Computed values

Ti at the Σ13 (31-40)[0001] STGB in hcp Ru, 1 solute atom per 0.83 nm²; PBEsol (remark: the same calculation in r2SCAN missed its lab check); impurity segregation energy from substitutional solution in bulk ruthenium, energetically most favourable site (negative if bound): -0.87 eV